Calculated properties

r2SCAN predicts that Mg4Au3Bi in R-3m has a mean interband ε″ (800–2500 nm) of 53.